Relaxed structures from a DFT study of F on O's site next to a vacancy of Si in ZrSiO4 (I41/amd)

They can include metastable forms and reference structures, such as a clean host or a free molecule. Learned potentials proposed many of the starting structures, and made any amorphous part.

A periodic cell (FO119Si29Zr30, net moment 1 μB), relaxed in HSE06:
179
Lattice="-9.9233 3.3078 -8.9489 3.3078 9.9233 8.9489 9.9233 -3.3078 -8.9489" pbc="T T T"
O -0.006 1.223 -15.981
Si -0.01 0.004 -14.916
O 1.207 3.317 -14.487
O 1.192 0.008 -13.824
Zr 3.301 0.026 -13.407
Si -0.024 3.311 -13.425
O 3.314 2.109 -12.985
O -3.302 2.659 -12.974
O -0.023 2.096 -12.35
O -0.022 4.527 -12.355
Zr 0.004 0.008 -11.935
Si 3.314 3.325 -11.919
O 2.092 0.007 -11.508
O 4.523 0.008 -11.511
O 2.093 6.615 -11.513
F -1.987 3.314 -10.79
O 2.101 3.319 -10.848
O 4.531 3.322 -10.846
O -4.576 3.301 -10.669
Si 3.31 0.003 -10.435
Zr -6.477 3.311 -10.412
Zr 0.011 3.305 -10.411
Si 3.308 6.615 -10.438
O 6.615 -1.218 -10.05
O 0.003 1.204 -10.026
O 6.617 1.221 -10.05
O 0.005 5.406 -10.032
O -3.273 1.198 -9.368
O 3.306 1.217 -9.363
O -3.278 5.415 -9.368
O 3.316 5.4 -9.364
O 3.296 7.825 -9.36
Zr -3.406 3.307 -9.068
Si 6.616 0.001 -8.995
Si 0 6.613 -8.954
Zr 3.31 3.309 -8.938
O -7.86 3.32 -8.499
O -1.212 3.297 -8.54
O 1.222 3.297 -8.521
O 5.405 3.289 -8.504
O -5.418 3.323 -8.405
O 1.215 -0.009 -7.878
O 5.402 0 -7.918
O 7.827 0.005 -7.914
O -1.21 6.608 -7.875
O 1.215 6.599 -7.879
O 5.402 6.624 -7.874
Zr 3.293 -0.003 -7.457
Si -0.017 3.285 -7.467
Zr -3.309 6.592 -7.466
Zr 3.309 6.621 -7.457
Si -6.67 3.333 -7.415
Si 6.618 3.31 -7.431
O -3.323 2.075 -7.035
O 3.311 2.091 -7.035
O -3.316 4.543 -7.033
O 3.31 4.524 -7.036
O 3.301 8.705 -7.029
O 0.001 2.076 -6.383
O 0 4.499 -6.386
O 6.616 4.555 -6.382
O 0.007 8.674 -6.385
O 6.616 -2.134 -6.301
O 6.617 2.132 -6.295
O -6.672 4.546 -6.34
Zr 6.614 -0.002 -6.085
Si -3.32 3.308 -5.993
Si 3.31 3.308 -5.964
Zr -6.618 6.628 -5.952
Zr -0.004 6.562 -5.989
Zr 6.617 6.668 -5.98
O 4.529 -0.002 -5.588
O 8.703 0.003 -5.58
O 2.102 -0.002 -5.546
O -4.525 6.633 -5.544
O -2.086 6.622 -5.548
O 2.087 6.604 -5.547
O 4.525 6.616 -5.545
O -4.533 3.314 -4.902
O -2.103 3.303 -4.906
O 2.097 3.303 -4.89
O 4.538 3.316 -4.899
O 8.696 3.314 -4.904
O -2.078 9.908 -4.906
O 2.071 9.925 -4.899
Si 3.333 -0.001 -4.479
Zr -0.008 3.279 -4.48
Zr 6.614 3.455 -4.473
Si -3.306 6.626 -4.478
Si 3.306 6.61 -4.475
Zr -0.004 9.773 -4.476
O -0.005 1.203 -4.057
O -0.006 5.373 -4.062
O 6.617 5.44 -4.057
O -0.001 7.787 -4.061
O 6.618 0.641 -4.025
O -6.614 7.843 -4.049
O 6.621 7.855 -4.046
O -3.312 1.211 -3.409
O 3.341 1.225 -3.424
O -3.309 5.408 -3.408
O 3.318 5.395 -3.403
O 9.91 5.395 -3.403
O -3.294 7.839 -3.398
O 3.294 7.83 -3.406
Zr -3.31 3.309 -3.016
Zr 3.297 3.288 -2.98
Zr 9.934 3.301 -2.989
Si -0.003 6.568 -2.975
Si 6.621 6.657 -2.967
Zr -3.316 9.943 -2.982
O -1.219 3.302 -2.572
O 1.21 3.305 -2.569
O 5.422 3.281 -2.612
O 7.816 3.279 -2.616
O -5.402 9.923 -2.565
O 1.196 9.948 -2.615
O -1.196 9.951 -2.613
O 1.208 -0.004 -1.901
O -1.218 6.6 -1.91
O 1.216 6.598 -1.917
O 5.399 6.63 -1.912
O 7.836 6.624 -1.903
Si -0.005 3.308 -1.495
Si 6.62 3.289 -1.51
Zr -3.309 6.618 -1.491
Zr 3.308 6.613 -1.497
Zr 9.934 6.616 -1.49
Si 0.001 9.94 -1.51
O 3.308 2.115 -1.075
O 3.32 4.532 -1.074
O 9.911 4.524 -1.073
O -3.294 8.698 -1.063
O 3.294 8.706 -1.082
O -3.309 11.122 -1.081
O 6.617 4.525 -0.456
O -0.01 8.703 -0.457
O -0.007 2.1 -0.415
O 0.001 4.528 -0.425
O 6.613 8.706 -0.419
Zr 0.024 0.002 -0.017
Si 3.311 3.318 0.002
Zr 0 6.621 0.003
Zr 6.618 6.608 0.006
Si -3.306 9.923 -0.001
Si 3.305 9.915 -0.001
O -2.093 6.597 0.441
O 2.092 6.619 0.414
O 4.523 6.618 0.416
O 8.713 6.63 0.441
O 11.14 6.632 0.435
O 2.094 3.323 1.077
O 4.522 3.311 1.079
O -2.095 9.944 1.077
O 2.096 9.908 1.076
Zr 0.016 3.308 1.488
Si 3.308 6.617 1.488
Si 9.93 6.61 1.512
Zr 0.007 9.947 1.484
O 0.002 5.404 1.907
O 6.617 5.395 1.898
O -0.003 7.836 1.899
O 6.616 7.826 1.909
O 3.303 5.406 2.566
O 3.311 7.829 2.565
O -3.365 12.037 2.604
Si -0.003 6.623 2.976
Si 6.619 6.606 2.977
Zr 3.309 9.915 2.991
O -1.226 9.919 3.404
O 1.213 9.912 3.4
O 1.208 6.62 4.056
O 5.407 6.61 4.055
Zr 3.31 6.622 4.472
Si -0.004 9.918 4.47
O 3.306 8.703 4.892
O 6.648 8.694 5.521
Si 3.317 9.915 5.976
O 2.081 9.916 7.033

A periodic cell (FO119Si29Zr30, charge -3), relaxed in HSE06:
179
Lattice="-9.9233 3.3078 -8.9489 3.3078 9.9233 8.9489 9.9233 -3.3078 -8.9489" pbc="T T T"
O 0.005 1.212 -15.985
O 1.214 3.315 -14.489
O 1.215 -0.01 -13.838
Zr 3.314 -0.004 -13.419
Si -0.005 3.307 -13.405
F -3.31 1.984 -13.063
O 3.301 2.094 -13
O 0.023 2.072 -12.365
O 0.019 4.543 -12.369
Zr -0.003 0.018 -11.928
Si 3.292 3.31 -11.927
O 2.097 -0.009 -11.51
O 4.527 0.004 -11.508
O 2.089 6.626 -11.518
O 4.533 3.309 -10.884
O -4.625 3.297 -10.768
O -1.994 3.298 -10.769
O 2.105 3.311 -10.842
Si 3.309 -0.005 -10.436
Zr -6.482 3.308 -10.401
Zr -0.138 3.309 -10.404
Si 3.301 6.617 -10.443
O 6.615 -1.204 -10.018
O 0.01 1.187 -10.019
O 6.615 1.222 -10.021
O 0.01 5.427 -10.02
O -3.305 1.164 -9.365
O 3.309 1.21 -9.368
O -3.312 5.446 -9.359
O 3.305 5.405 -9.369
O 3.296 7.827 -9.366
Zr -3.31 3.306 -9.268
Zr 3.275 3.306 -8.971
Si 6.615 0.011 -8.929
Si 0.001 6.628 -8.946
O 5.387 3.353 -8.576
O -7.859 3.299 -8.477
O -1.215 3.307 -8.45
O 1.239 3.306 -8.48
O -5.404 3.307 -8.447
O 1.224 -0.01 -7.869
O 5.382 0.005 -7.888
O 7.849 0.014 -7.888
O -1.209 6.624 -7.867
O 1.216 6.618 -7.869
O 5.394 6.614 -7.876
Si 6.604 3.355 -7.508
Zr -3.315 6.573 -7.468
Zr 3.311 6.613 -7.457
Zr 3.33 -0.005 -7.445
Si -6.629 3.298 -7.428
Si 0.01 3.306 -7.432
O -3.304 2.049 -6.998
O 3.313 2.09 -7.04
O 3.304 4.528 -7.039
O -3.309 4.568 -6.991
O 3.3 8.699 -7.035
O 6.61 2.104 -6.514
O 6.62 -2.092 -6.377
O 0.021 2.088 -6.353
O -6.643 4.521 -6.353
O 0.018 4.523 -6.354
O 6.606 4.545 -6.42
O 0.008 8.706 -6.398
Zr 0.009 0 -5.956
Si -3.307 3.306 -5.998
Si 3.299 3.308 -5.971
Zr -6.629 6.61 -5.96
Zr -0.004 6.61 -5.967
Si 3.313 9.918 -5.968
Zr 6.621 6.594 -5.94
Zr 6.614 0.1 -5.822
O 8.726 -0.028 -5.55
O 2.089 -0.002 -5.539
O 4.502 -0.035 -5.55
O -4.535 6.632 -5.538
O -2.088 6.632 -5.539
O 2.09 6.613 -5.542
O 4.517 6.62 -5.546
O -4.519 3.307 -4.892
O -2.095 3.304 -4.893
O 2.084 3.312 -4.897
O 4.507 3.314 -4.902
O 8.722 3.322 -4.906
O -2.099 9.905 -4.904
O 2.096 9.911 -4.899
Si 3.309 -0.007 -4.456
Zr 6.613 3.171 -4.508
Zr -0.005 3.301 -4.468
Si -3.312 6.622 -4.48
Si 3.307 6.614 -4.47
Zr 0.001 9.916 -4.509
O 6.615 1.274 -4.24
O 0 5.393 -4.051
O 6.613 5.413 -4.066
O -6.628 7.832 -4.058
O 0.008 7.817 -4.069
O -0.003 1.21 -4.044
O 6.621 7.841 -4.034
O -3.309 1.215 -3.4
O 3.286 1.228 -3.418
O -3.306 5.401 -3.411
O 3.303 5.399 -3.399
O 9.926 5.4 -3.393
O -3.309 7.834 -3.403
O 3.31 7.83 -3.399
Zr -3.308 3.309 -2.992
Zr 3.321 3.285 -2.986
Zr 9.903 3.292 -2.985
Si 0.004 6.612 -2.988
Si 6.618 6.605 -2.985
Zr -3.303 9.941 -2.978
O -1.218 3.307 -2.559
O 1.211 3.314 -2.565
O 5.386 3.319 -2.565
O 7.839 3.319 -2.565
O -5.407 9.914 -2.566
O -1.214 9.902 -2.586
O 1.219 9.902 -2.585
O 1.197 -0.006 -1.889
O -1.215 6.612 -1.926
O 1.219 6.613 -1.916
O 5.401 6.616 -1.907
O 7.832 6.618 -1.905
Si 0.001 3.312 -1.488
Si 6.612 3.316 -1.513
Zr -3.316 6.62 -1.508
Zr 3.313 6.612 -1.495
Zr 9.927 6.623 -1.486
Si 0.002 9.91 -1.516
O 3.289 2.116 -1.069
O 3.3 4.539 -1.062
O 9.924 4.543 -1.06
O -3.307 8.705 -1.077
O 3.312 8.69 -1.063
O -3.316 11.116 -1.071
O -0.002 2.099 -0.416
O 0.004 4.534 -0.425
O 6.614 4.542 -0.44
O 0.006 8.684 -0.449
O 6.614 8.7 -0.42
Zr 0.029 0.002 -0.013
Si 3.295 3.318 0.006
Zr -0.003 6.626 -0.005
Zr 6.62 6.604 0.001
Si -3.309 9.916 0.005
Si 3.316 9.91 0.007
O 2.094 6.618 0.42
O 4.524 6.611 0.421
O 8.712 6.624 0.422
O 11.145 6.626 0.415
O -2.094 6.66 0.379
O 2.081 3.316 1.08
O 4.507 3.317 1.083
O -2.095 9.914 1.079
O 2.105 9.909 1.085
Zr -0.025 3.305 1.504
Si 3.308 6.614 1.492
Si 9.933 6.637 1.494
Zr 0.001 9.964 1.485
O -0.002 5.409 1.904
O 6.612 5.388 1.902
O 0.007 7.839 1.896
O 6.603 7.817 1.908
O 3.301 5.4 2.564
O 3.317 7.828 2.565
O -3.329 12.007 2.602
Si 0.007 6.629 2.974
Si 6.608 6.599 2.978
O -1.212 9.913 3.411
O 1.228 9.907 3.417
O 1.227 6.63 4.042
O 5.393 6.599 4.05
Zr 3.304 6.614 4.476
Si 0.005 9.917 4.478
O 3.314 8.705 4.896
O 6.589 8.682 5.532
Si 3.315 9.917 5.98
O 2.077 9.922 7.03

A periodic cell (FO119Si29Zr30, net moment 1 μB), relaxed in DD-r2SCAN (25.7% exact exchange):
179
Lattice="-9.8774 3.2925 -8.9279 3.2925 9.8774 8.9279 9.8774 -3.2925 -8.9279" pbc="T T T"
O -0.004 1.217 -15.94
Si -0.009 0.004 -14.881
O 1.203 3.3 -14.447
O 1.189 0.007 -13.797
Zr 3.287 0.023 -13.378
Si -0.024 3.294 -13.394
O 3.299 2.095 -12.951
O -3.281 2.643 -12.934
O -0.024 2.084 -12.326
O -0.023 4.506 -12.33
Zr 0.005 0.007 -11.907
Si 3.299 3.307 -11.892
O 2.082 0.005 -11.476
O 4.504 0.006 -11.48
O 2.083 6.584 -11.481
F -1.982 3.297 -10.769
O 2.09 3.302 -10.829
O 4.511 3.305 -10.827
O -4.553 3.285 -10.653
Si 3.296 0.001 -10.412
Zr -6.45 3.294 -10.39
Zr 0.012 3.289 -10.389
Si 3.294 6.584 -10.414
O 6.586 -1.214 -10.021
O 0.003 1.199 -9.998
O 6.587 1.215 -10.021
O 0.005 5.379 -10.003
O -3.254 1.191 -9.349
O 3.292 1.212 -9.347
O -3.258 5.389 -9.349
O 3.301 5.372 -9.347
O 3.283 7.789 -9.344
Zr -3.386 3.291 -9.051
Si 6.586 0 -8.974
Zr 3.295 3.293 -8.918
Si 0.001 6.582 -8.932
O -7.822 3.303 -8.475
O -1.21 3.281 -8.518
O 1.217 3.281 -8.497
O 5.379 3.272 -8.48
O -5.39 3.306 -8.384
O 1.212 -0.01 -7.866
O 5.377 -0.001 -7.904
O 7.793 0.004 -7.9
O -1.204 6.58 -7.861
O 1.212 6.569 -7.866
O 5.376 6.59 -7.861
Si -0.018 3.271 -7.451
Zr 3.279 -0.004 -7.441
Si -6.635 3.315 -7.399
Si 6.588 3.293 -7.415
Zr -3.293 6.561 -7.448
Zr 3.294 6.589 -7.44
O -3.305 2.063 -7.013
O 3.296 2.079 -7.015
O -3.298 4.522 -7.012
O 3.296 4.503 -7.015
O 3.286 8.663 -7.008
O 0 2.066 -6.375
O -0.001 4.48 -6.378
O 6.586 4.529 -6.37
O 0.009 8.637 -6.373
O 6.587 -2.121 -6.295
O 6.587 2.116 -6.289
O -6.639 4.523 -6.332
Zr 6.584 -0.003 -6.069
Si -3.303 3.292 -5.98
Si 3.295 3.291 -5.95
Zr -0.003 6.535 -5.974
Zr 6.587 6.632 -5.965
Zr -6.587 6.596 -5.939
O 4.512 -0.003 -5.569
O 8.662 0.002 -5.562
O 2.093 -0.003 -5.53
O -4.505 6.602 -5.526
O -2.075 6.592 -5.53
O 2.078 6.573 -5.529
O 4.506 6.583 -5.527
O -4.512 3.297 -4.897
O -2.091 3.287 -4.9
O 2.086 3.288 -4.884
O 4.518 3.296 -4.893
O 8.655 3.294 -4.898
O -2.066 9.865 -4.9
O 2.062 9.882 -4.893
Si 3.319 -0.002 -4.469
Zr -0.008 3.266 -4.471
Zr 6.584 3.425 -4.461
Si -3.29 6.595 -4.467
Si 3.291 6.579 -4.465
Zr -0.003 9.741 -4.464
O 6.593 0.638 -4.005
O -0.002 1.199 -4.043
O -0.005 5.351 -4.049
O 6.588 5.407 -4.042
O -6.583 7.806 -4.035
O 0 7.758 -4.046
O 6.591 7.814 -4.034
O -3.295 1.205 -3.406
O 3.324 1.219 -3.422
O -3.294 5.382 -3.406
O 3.304 5.367 -3.4
O 9.865 5.367 -3.4
O -3.278 7.803 -3.396
O 3.279 7.794 -3.404
Zr -3.294 3.292 -3.009
Zr 3.282 3.272 -2.972
Zr 9.889 3.285 -2.981
Si -0.002 6.542 -2.97
Si 6.591 6.62 -2.962
Zr -3.3 9.896 -2.975
O -1.214 3.288 -2.562
O 1.205 3.291 -2.559
O 5.396 3.261 -2.599
O 7.782 3.26 -2.604
O -5.375 9.875 -2.554
O -1.191 9.907 -2.6
O 1.193 9.903 -2.603
O 1.207 -0.005 -1.903
O -1.212 6.57 -1.911
O 1.213 6.568 -1.919
O 5.374 6.597 -1.913
O 7.802 6.59 -1.904
Si -0.005 3.292 -1.492
Si 6.59 3.271 -1.507
Zr -3.292 6.586 -1.489
Zr 3.294 6.582 -1.494
Zr 9.889 6.584 -1.487
Si 0.002 9.894 -1.506
O 3.29 2.103 -1.068
O 3.306 4.511 -1.066
O 9.866 4.503 -1.066
O -3.277 8.656 -1.056
O 3.28 8.664 -1.075
O -3.295 11.07 -1.073
O 6.586 4.504 -0.462
O -0.009 8.661 -0.463
O -0.006 2.089 -0.421
O 0.001 4.508 -0.43
O 6.585 8.663 -0.424
Zr 0.025 0.001 -0.017
Si 3.296 3.301 0.002
Zr 0.001 6.59 0.002
Zr 6.589 6.576 0.004
Si -3.29 9.876 -0.001
Si 3.29 9.869 -0.001
O -2.082 6.565 0.445
O 2.082 6.587 0.418
O 4.505 6.586 0.419
O 8.673 6.599 0.444
O 11.091 6.6 0.438
O 2.084 3.307 1.069
O 4.503 3.294 1.071
O -2.083 9.895 1.07
O 2.087 9.86 1.068
Zr 0.016 3.292 1.484
Si 3.293 6.586 1.484
Si 9.886 6.579 1.507
Zr 0.008 9.899 1.48
O 0.003 5.376 1.907
O 6.588 5.369 1.898
O -0.003 7.799 1.9
O 6.587 7.79 1.909
O 3.289 5.379 2.554
O 3.297 7.793 2.553
O -3.347 11.978 2.591
Si -0.002 6.591 2.968
Si 6.589 6.575 2.97
Zr 3.296 9.869 2.983
O -1.219 9.871 3.401
O 1.21 9.864 3.397
O 1.204 6.588 4.041
O 5.382 6.577 4.04
Zr 3.296 6.59 4.461
Si -0.002 9.871 4.459
O 3.293 8.661 4.885
O 6.616 8.652 5.502
Si 3.305 9.869 5.961
O 2.073 9.87 7.011

A periodic cell (FO119Si29Zr30, charge -3), relaxed in DD-r2SCAN (25.7% exact exchange):
179
Lattice="-9.8774 3.2925 -8.9279 3.2925 9.8774 8.9279 9.8774 -3.2925 -8.9279" pbc="T T T"
O 0.008 1.205 -15.944
O 1.211 3.299 -14.452
O 1.212 -0.013 -13.813
Zr 3.299 -0.006 -13.39
Si -0.003 3.29 -13.375
F -3.294 1.977 -13.029
O 3.286 2.081 -12.967
O 0.028 2.06 -12.342
O 0.022 4.521 -12.347
Zr -0.001 0.016 -11.901
Si 3.276 3.292 -11.901
O 2.087 -0.012 -11.48
O 4.508 0.002 -11.477
O 2.079 6.595 -11.488
O 4.511 3.292 -10.865
O -4.604 3.277 -10.753
O -1.984 3.278 -10.755
O 2.092 3.293 -10.824
Si 3.295 -0.007 -10.413
Zr -6.456 3.291 -10.382
Zr -0.133 3.292 -10.384
Si 3.286 6.585 -10.42
O 6.585 -1.201 -9.991
O 0.013 1.181 -9.992
O 6.585 1.216 -9.993
O 0.012 5.4 -9.993
O 3.294 1.204 -9.353
O 3.289 5.378 -9.353
O 3.282 7.791 -9.351
O -3.29 1.156 -9.346
O -3.296 5.42 -9.341
Zr -3.295 3.289 -9.248
Zr 3.26 3.289 -8.951
Si 6.585 0.009 -8.908
Si 0.002 6.597 -8.927
O 5.36 3.334 -8.551
O -7.819 3.281 -8.456
O 1.231 3.29 -8.458
O -5.374 3.29 -8.428
O -1.214 3.292 -8.431
O 1.221 -0.012 -7.858
O 5.356 0.002 -7.875
O 7.814 0.011 -7.875
O -1.204 6.594 -7.855
O 1.212 6.587 -7.857
O 5.368 6.581 -7.864
Si 6.573 3.334 -7.49
Zr -3.299 6.543 -7.453
Zr 3.315 -0.007 -7.428
Si -6.593 3.281 -7.414
Si 0.006 3.29 -7.418
Zr 3.296 6.581 -7.441
O -3.288 2.039 -6.981
O 3.297 2.078 -7.02
O -3.293 4.545 -6.975
O 3.288 4.507 -7.02
O 3.286 8.657 -7.015
O 6.579 2.089 -6.501
O 6.59 -2.08 -6.365
O 6.575 4.522 -6.411
O 0.009 8.666 -6.389
O 0.018 2.077 -6.347
O -6.609 4.499 -6.347
O 0.016 4.503 -6.348
Si -3.292 3.29 -5.987
Si 3.283 3.292 -5.959
Zr -0.004 6.58 -5.955
Si 3.299 9.871 -5.955
Zr 0.009 -0.001 -5.945
Zr -6.597 6.578 -5.948
Zr 6.591 6.561 -5.929
Zr 6.584 0.094 -5.803
O 2.078 -0.002 -5.523
O 4.481 -0.039 -5.534
O 8.687 -0.032 -5.534
O -4.515 6.6 -5.522
O -2.077 6.6 -5.523
O 2.08 6.581 -5.526
O 4.498 6.587 -5.529
O -4.498 3.29 -4.889
O -2.085 3.288 -4.889
O 2.072 3.297 -4.893
O 4.486 3.3 -4.897
O 8.681 3.308 -4.901
O -2.087 9.859 -4.898
O 2.087 9.865 -4.894
Zr 6.583 3.159 -4.496
Zr -0.005 3.284 -4.46
Si -3.296 6.59 -4.471
Si 3.291 6.582 -4.462
Zr 0.002 9.869 -4.497
Si 3.293 -0.009 -4.448
O 6.585 1.267 -4.222
O 6.583 5.383 -4.052
O 0.008 7.782 -4.055
O -0.002 1.204 -4.032
O -0.001 5.367 -4.039
O -6.597 7.795 -4.045
O 6.592 7.803 -4.022
O -3.293 1.209 -3.4
O 3.268 1.222 -3.417
O -3.291 5.374 -3.41
O 3.287 5.372 -3.398
O 9.882 5.373 -3.391
O -3.293 7.797 -3.402
O 3.295 7.794 -3.398
Zr -3.292 3.292 -2.986
Zr 3.305 3.269 -2.981
Zr 9.858 3.277 -2.979
Si 0.004 6.58 -2.982
Si 6.589 6.571 -2.979
Zr -3.288 9.893 -2.972
O 1.207 3.299 -2.556
O 5.36 3.305 -2.554
O 7.804 3.306 -2.555
O -5.381 9.865 -2.556
O -1.209 9.856 -2.577
O 1.214 9.856 -2.576
O -1.213 3.291 -2.55
O 1.195 -0.007 -1.892
O -1.21 6.579 -1.928
O 1.214 6.581 -1.918
O 5.376 6.584 -1.91
O 7.798 6.586 -1.907
Si 0.002 3.296 -1.487
Si 6.582 3.299 -1.51
Zr -3.301 6.587 -1.505
Zr 3.298 6.58 -1.494
Zr 9.882 6.592 -1.483
Si 0.003 9.865 -1.513
O 3.272 2.104 -1.063
O 3.284 4.518 -1.056
O 9.879 4.523 -1.053
O 3.297 8.648 -1.057
O -3.291 8.662 -1.07
O -3.302 11.064 -1.065
O 0.007 8.642 -0.456
O -0.001 2.087 -0.422
O 0.004 4.512 -0.431
O 6.584 4.521 -0.445
O 6.584 8.657 -0.426
Zr 0.03 0.001 -0.014
Si 3.28 3.301 0.003
Zr -0.003 6.593 -0.006
Zr 6.591 6.573 0
Si -3.294 9.868 0.004
Si 3.302 9.863 0.005
O -2.084 6.626 0.383
O 2.083 6.586 0.422
O 4.504 6.579 0.423
O 8.672 6.595 0.426
O 11.096 6.596 0.419
O 2.07 3.299 1.071
O 4.488 3.301 1.073
O -2.085 9.865 1.069
O 2.095 9.861 1.075
Zr -0.024 3.288 1.5
Si 3.293 6.582 1.486
Si 9.889 6.608 1.49
Zr 0.002 9.915 1.479
O -0.002 5.382 1.904
O 6.583 5.361 1.902
O 0.008 7.803 1.894
O 6.572 7.78 1.907
O 3.286 5.373 2.551
O 3.302 7.791 2.553
O -3.31 11.948 2.587
Si 0.007 6.598 2.965
Si 6.578 6.567 2.969
O -1.206 9.865 3.406
O 1.223 9.86 3.412
O 1.223 6.599 4.025
O 5.367 6.566 4.034
Zr 3.289 6.582 4.464
Si 0.006 9.87 4.466
O 3.3 8.662 4.888
O 6.554 8.64 5.513
Si 3.301 9.871 5.963
O 2.069 9.875 7.008

A periodic cell (FO119Si29Zr30, net moment 1 μB), relaxed in r2SCAN:
179
Lattice="-9.9343 3.3114 -8.9818 3.3114 9.9343 8.9818 9.9343 -3.3114 -8.9818" pbc="T T T"
O -0.004 1.226 -16.037
Si -0.008 0.004 -14.971
O 1.211 3.319 -14.535
O 1.198 0.007 -13.881
Zr 3.306 0.023 -13.458
Si -0.023 3.313 -13.474
O 3.318 2.107 -13.03
O -3.3 2.65 -13.01
O -0.023 2.095 -12.4
O -0.022 4.533 -12.404
Zr 0.006 0.007 -11.979
Si 3.318 3.326 -11.964
O 2.095 6.622 -11.551
O 2.094 0.004 -11.546
O 4.531 0.006 -11.55
O 2.101 3.321 -10.893
O 4.538 3.324 -10.892
F -1.993 3.317 -10.838
O -4.575 3.304 -10.721
Si 3.315 0.001 -10.475
Zr -6.486 3.313 -10.452
Zr 0.01 3.308 -10.451
Si 3.313 6.621 -10.476
O 6.624 -1.222 -10.081
O 0.003 1.207 -10.058
O 6.624 1.223 -10.081
O 0.004 5.409 -10.064
O -3.273 1.201 -9.406
O 3.311 1.219 -9.403
O -3.277 5.418 -9.406
O 3.32 5.402 -9.403
O 3.301 7.835 -9.4
Zr -3.405 3.31 -9.103
Si 6.624 0 -9.026
Zr 3.314 3.312 -8.972
Si 0 6.62 -8.987
O -1.218 3.3 -8.57
O -7.867 3.322 -8.528
O 1.224 3.3 -8.548
O 5.409 3.291 -8.532
O -5.419 3.325 -8.436
O 5.406 -0.002 -7.95
O 1.219 -0.01 -7.913
O 7.839 0.004 -7.947
O -1.212 6.618 -7.909
O 1.219 6.607 -7.914
O 5.407 6.628 -7.908
Zr 3.298 -0.004 -7.485
Si -0.019 3.289 -7.496
Si 6.626 3.312 -7.46
Zr -3.312 6.599 -7.493
Zr 3.313 6.627 -7.485
Si -6.673 3.334 -7.445
O -3.324 2.075 -7.057
O 3.315 2.09 -7.057
O -3.318 4.548 -7.055
O 3.314 4.529 -7.058
O 3.305 8.712 -7.051
O -0.001 2.077 -6.413
O -0.002 4.506 -6.416
O -6.677 4.55 -6.37
O 6.624 4.557 -6.409
O 0.009 8.684 -6.412
O 6.624 -2.134 -6.331
O 6.625 2.13 -6.326
Zr 6.622 -0.004 -6.102
Si -3.322 3.311 -6.016
Si 3.313 3.309 -5.986
Zr -6.625 6.634 -5.975
Zr -0.003 6.572 -6.01
Zr 6.625 6.67 -6.002
O 2.104 -0.003 -5.563
O 4.538 -0.003 -5.6
O 8.711 0.002 -5.594
O -4.532 6.639 -5.56
O -2.086 6.629 -5.564
O 2.089 6.611 -5.564
O 4.533 6.621 -5.561
O -4.539 3.316 -4.926
O -2.103 3.306 -4.929
O 2.097 3.307 -4.913
O 4.544 3.315 -4.922
O 8.705 3.313 -4.926
O -2.078 9.922 -4.928
O 2.074 9.939 -4.921
Si 3.337 -0.002 -4.495
Zr -0.008 3.284 -4.498
Zr 6.622 3.444 -4.488
Si -3.309 6.633 -4.494
Si 3.31 6.616 -4.492
Zr -0.003 9.797 -4.491
O -0.003 1.207 -4.068
O -0.005 5.381 -4.074
O 6.625 5.437 -4.068
O 0 7.803 -4.072
O -6.621 7.852 -4.06
O 6.629 7.86 -4.059
O 6.63 0.649 -4.028
O -3.314 1.213 -3.426
O 3.343 1.227 -3.44
O -3.313 5.411 -3.426
O 3.323 5.397 -3.42
O 9.922 5.397 -3.42
O -3.297 7.849 -3.416
O 3.298 7.84 -3.424
Zr -3.313 3.311 -3.026
Zr 3.3 3.29 -2.99
Zr 9.946 3.303 -3
Si -0.002 6.579 -2.988
Si 6.629 6.658 -2.98
Zr -3.32 9.953 -2.993
O -1.222 3.307 -2.578
O 1.213 3.31 -2.575
O 5.426 3.277 -2.616
O 7.827 3.277 -2.621
O -5.405 9.932 -2.57
O -1.199 9.967 -2.617
O 1.201 9.962 -2.62
O 1.214 -0.005 -1.914
O -1.22 6.608 -1.923
O 1.221 6.607 -1.93
O 5.404 6.634 -1.925
O 7.847 6.628 -1.916
Si -0.005 3.312 -1.501
Si 6.628 3.29 -1.516
Zr -3.312 6.624 -1.497
Zr 3.313 6.62 -1.503
Zr 9.946 6.622 -1.496
Si 0.002 9.952 -1.516
O 3.311 2.113 -1.074
O 3.324 4.538 -1.074
O 9.922 4.53 -1.073
O -3.296 8.705 -1.063
O 3.299 8.713 -1.082
O -3.313 11.136 -1.079
O 6.624 4.531 -0.464
O -0.009 8.711 -0.465
O -0.006 2.1 -0.423
O 0.001 4.535 -0.432
O 6.622 8.712 -0.426
Zr 0.025 0.002 -0.018
Si 3.315 3.32 0.002
Zr 0.001 6.628 0.002
Zr 6.627 6.613 0.004
Si -3.309 9.933 -0.001
Si 3.31 9.925 -0.001
O -2.093 6.603 0.446
O 2.093 6.625 0.42
O 4.532 6.624 0.421
O 8.722 6.636 0.446
O 11.156 6.638 0.44
O 2.095 3.326 1.076
O 4.53 3.313 1.078
O 2.098 9.917 1.075
O -2.094 9.953 1.076
Zr 0.015 3.311 1.493
Si 3.312 6.624 1.493
Si 9.943 6.617 1.516
Zr 0.008 9.956 1.489
O 0.003 5.406 1.918
O 6.626 5.398 1.909
O -0.003 7.845 1.911
O 6.624 7.836 1.92
O 3.308 5.409 2.57
O 3.316 7.839 2.569
O -3.366 12.046 2.607
Si -0.002 6.629 2.986
Si 6.627 6.613 2.988
Zr 3.314 9.926 3.001
O -1.227 9.928 3.421
O 1.218 9.921 3.417
O 1.212 6.626 4.066
O 5.412 6.615 4.065
Zr 3.315 6.628 4.487
Si -0.003 9.928 4.486
O 3.312 8.71 4.914
O 6.653 8.701 5.538
Si 3.324 9.926 5.997
O 2.083 9.926 7.053
